Simulation summary

According to r²SCAN+rVV10 with HSE06 band edges, C at the Se position (CSe) in 2H-WSe2 (μi = μi(pure element) for every species) (remark: not checked against measurements) has a formation energy ΔEf with the Fermi level at the center of the bandgap of 3.16 eV and a ground-state defect charge for EF − EV = Eg/2 of 0.00 e. According to HISS, substitutional N on the O site in amorphous In-Zn-O (In:Zn = 2:1) (In–O bond distances of 2.09, 2.09 and 2.12 Å at this oxygen site before the defect is introduced) (remark: a learned potential made the glass; not checked against measurements, and a related check on crystals missed; a single hole may be bound too weakly; one site in one model; includes a lasting rearrangement of the glass) has an Ec − ε(0/-) of 0.28 eV and an ε(0/-) − Ev of 2.47 eV. At the r²SCAN+rVV10 level, a free-standing (101) film of 8 cation layers cut from polar orthorhombic (Pca21) ZrO2 (polar axis c, at -1.5% biaxial strain, with 1 × (OH⁻ added on the positive face and H⁺ added on the negative face) per 36 Å² cell) (remark: not checked against measurements; rough, as the bare film leaves this phase) shows a H2O adsorption energy per pair of charges placed on the faces, relative to the clean slab (negative if exothermic) of -3.126 eV. At the RPBE ΔSCF on r²SCAN+rVV10 geometries level, an N atom (bonded to 2 C and Ti) of intact adsorbed Ti(NMe2)4 on adsorbate-free Ru(0001) (surface coverage 0.99 nm⁻²) (remark: not checked against measurements; the hole is probably overscreened in this small cell; a charge-transfer final state, so the main line may lie higher) shows a N 1s BE shift vs. N bonded to 2 C and Ti in Ti(NMe2)4(g) (adsorbate-free surface WF added) of -0.15 eV. According to r²SCAN-D4//ωB97X-D3(BJ), the gas-phase electron-impact dissociative ionization e + BH2(CO) → BH2⁺ + CO + 2e (remark: not checked against measurements) has a reaction threshold energy from thermochemistry at 0 K of 11.15 eV. At the LAK on r²SCAN geometries level, an O atom (bonded to 1 In, 1 Ga and 1 Zn; 3.26 Å from the defect) at an O vacancy (charge +2; the missing O was bonded to 2 In and 2 Zn; nearest metals Zn at 2.0 Å, In at 2.2 Å, In at 2.5 Å, Zn at 2.6 Å and Ga at 3.1 Å) in InGaZnO4 in the amorphous phase (remark: such values missed their lab check; a learned potential made the glass; includes a lasting rearrangement of the glass) shows an oxygen-17 quadrupolar coupling C_Q of 5.53 MHz. At the r2SCAN level, W at the Ni position (WNi) in NiSi (space group Pnma) (remark: not checked against measurements) shows a dissolution energy of W with elemental bulk W and Ni as reference states of 2.05 eV. According to LC-ωPBE-D3(BJ)/SMD//B3LYP-D4 with no outer waters, the aqueous conversion of [Co(C6H4O2)(H2O)4] (octahedral, quartet, ligand bound by 2 phenolic O) to [Co(C6H4O2)(H2O)3] (trigonal bipyramidal, quartet, ligand bound by 2 phenolic O) (balanced by liquid water; ligand, in any protonation state: catecholate) (remark: not checked against measurements) has a ΔG° at 25 °C of -6.7 kJ mol⁻¹. According to rev-vdW-DF2, the reaction CH3N(CH2)NH2* + O* → CH3N(CH)NH2* + OH* on the W(110) surface (remark: this method missed its lab check) has an activation barrier from reactants adsorbed at infinite separation of 1.30 eV. According to HSE06 on r²SCAN geometries, a Ga atom (bonded to 4 O; 3.69 Å from the defect) at an O vacancy holding one H (charge +1; as H on metal; the missing O was bonded to 1 In and 2 Ga; nearest metals Ga at 1.8 Å, In at 2.2 Å, Ga at 2.9 Å, Ga at 3.4 Å and Ga at 3.6 Å) in amorphous oxide with a metal composition of In:Ga:Zn = 2:3:1 (remark: such values missed their lab check; a learned potential made the glass; includes a lasting rearrangement of the glass) has a C_Q(⁷¹Ga) of -26.9 MHz. At the ωB97M-V//ωB97X-D3(BJ) level, the gas-phase dissociation MgCl(OtBu) → Mg(OtBu) + Cl (remark: not checked against measurements) shows a bond dissociation energy (BDE) at 0 K of 4.88 eV. According to ωB97M-V//r²SCAN+rVV10, phenol adsorbed on α-cristobalite SiO2(101) with 4.9 single silanols per nm² (coverage 0.61 × 10¹⁴ cm⁻², molecular state) (remark: the same calculation in r2SCAN+rVV10 missed its lab check) has an E_ads (negative for stable adsorption) of -0.88 eV. According to transition-state theory on rev-vdW-DF2//r²SCAN+rVV10, tetrakis(dimethylamido)hafnium adsorbed on a full inhibitor layer of trimethoxy(propyl)silane (bound by Si(nPr)(OMe)3 → SiC5H13O2* + CH3O*; 1.3 per nm²) on clean (001) surface of C54-TiSi2 (10 Pa gas pressure, 1.57 nm² cell) (remark: not checked against measurements; the slab has a lower form; with estimated vibrations) has a lg θeq for molecular adsorption at 250 °C, with no reactions considered of -9.6. According to DD-PBE0 on HSE06 geometries, C on N's site next to a vacancy of N in wurtzite AlN (space group P63mc) (charge -1, spin 1/2, about Cs symmetry, nucleus: N with 4 Al at 1.86 to 1.91 Å, 1.9 Å from the atom with the most spin, mean of 2 alike) has an isotropic hyperfine parameter A_iso of ¹⁴N of 14.4 MHz, a ¹⁴N anisotropic hyperfine constant b (A∥ = a + 2b) of 1.45 MHz and an integrated spin magnetization in the atom's Voronoi volume of 0.035 electrons. According to rev-vdW-DF2, Ti(CH2)Cl3 adsorbate on Al-terminated γ-TiAl (110) has a maximum C–H bond distance in the adsorbate of 1.13 Å and a maximum Ti–Cl bond distance in the adsorbate of 2.58 Å. At the transition-state theory on rev-vdW-DF2//r²SCAN+rVV10 (no better than guessing on published processes) level, the initial uptake of HfCl4 with no inhibitor on bare Cu(111) versus α-cristobalite SiO2(101) with 4.9 Si-H per nm² (precursor gas at 10 Pa) (remark: this method missed its lab check on sticking probabilities; first steps on ideal surfaces, not a film's selectivity; the limits are for a further step that takes 1 s or no time; this approach missed its lab check on selectivity) shows a lower limit of log10 of the uptake rate on Cu(111) over that on H-terminated cristobalite (150 °C) of 6.2, a lower limit of log10 of the uptake rate on Cu(111) over that on H-terminated cristobalite (250 °C) of 2.8, a lower limit of log10 of the uptake rate on Cu(111) over that on H-terminated cristobalite (350 °C) of 0.5, a upper limit of log10 of the uptake rate on Cu(111) over that on H-terminated cristobalite (150 °C) of 27.5, a upper limit of log10 of the uptake rate on Cu(111) over that on H-terminated cristobalite (250 °C) of 25.6 and a upper limit of log10 of the uptake rate on Cu(111) over that on H-terminated cristobalite (350 °C) of 24.2. At the optB88-vdW//r²SCAN+rVV10 level, the reaction O-H* + Ti(NMe2)4 → O-Ti(NMe2)3* + HNMe2 (Ti(NMe2)4 = tetrakis(dimethylamido)titanium) on Cu native-oxide surrogate, Cu2O(100) with 5.6 bridging OH per square nanometer (slab cell with a surface area of 1.43 nm²) (remark: not checked against measurements) shows a ΔE_rxn (separated reactants → adsorbed products) of -1.67 eV, a reaction energy between isolated reactants and isolated products of -1.62 eV and an energy cost of desorbing the volatile by-product of 0.06 eV. According to r2SCAN, an In atom (bonded to 5 O; 3.72 Å from the defect) at an O vacancy holding one H (charge +1; as H on metal; the missing O was bonded to 2 Ga and 1 Zn; nearest metals Ga at 1.8 Å, Zn at 1.9 Å, Ga at 2.6 Å, Ga at 2.7 Å and Ga at 3.7 Å) in amorphous In-Ga-Zn oxide (In:Ga:Zn = 2:1:1) (remark: such values missed their lab check, which had only other elements; a learned potential made the glass) has a ¹¹⁵In nuclear quadrupole coupling constant (C_Q) of 123 MHz and a ηQ of 0.12. According to PBE0-D3(BJ)//ωB97X-D3(BJ), the gas-phase electron-impact dissociative ionization e + GaH2(NH3) → GaH2⁺ + NH3 + 2e (remark: not checked against measurements) has a reaction threshold energy from thermochemistry at 0 K of 7.76 eV. At the HSE06 on r²SCAN+rVV10 geometries level, cerium-doped ZrO2 in the polar Pca2_1 phase, Ce on 6.25% of cation sites (epitaxial constraint: polar phase (001), biaxial strain 0%, orientation of lowest energy for this phase, 1 SQS, Zr30Ce2O64) (remark: not checked against measurements) shows an energy above the polar Pca2_1 film of 0.0 meV per formula unit. According to HSE06 on r²SCAN geometries, an O atom (bonded to 2 In and 2 Zn at 2.01 to 2.23 Å) (the lower in coupling of 2 such) in amorphous oxide with a metal composition of In:Ga:Zn = 2:1:3 (defect-free, melt-quenched sample 2) (remark: such values missed their lab check; a learned potential made the glass) has an oxygen-17 quadrupolar coupling C_Q of 2.76 MHz. At the ωB97M-V//r²SCAN+rVV10 level, the reaction aniline → NHPh* + H* (by N-H scission) on hydroxylated monoclinic HfO2(-111), with 2.3 terminal OH and 2.3 bridging OH per nm² (1.31 nm² cell) (remark: r2SCAN+rVV10 missed its lab check on barriers; the reference surface relaxed to a lower form; the surface rearranged as it relaxed) shows a ΔE‡ relative to the separated reactants of -0.68 eV. According to r²SCAN+rVV10//rev-vdW-DF2, AlH(CH3)2 adsorbed on Al/Rh-terminated RhAl(110) (remark: the same calculation in rev-vdW-DF2 missed its lab check; a bond is so stretched that an adsorbate may be little more than its pieces) has an adsorption energy (negative values indicate binding) of -2.72 eV and a ΔEf (vs. Al(s), CH4(g), H2(g)) of -0.76 eV. According to rev-vdW-DF2, an adlayer of CH3 on Si-terminated hexagonal MoSi2(10-11) (1.07 nm² cell) (remark: not checked against measurements; the surface itself rearranges; at best metastable in rev-vdW-DF2; may be far too high, as forms that rebuild the surface were set aside) has an adsorption energy per adsorbate averaged over the adlayer, 13.1 per square nanometre, negative if bound of -1.60 eV.